Simulation summary

formula	symmetry	method	magnetic moment [μB per atom]
RbVN$_2$	Cmce	r2SCAN+rVV10	0.00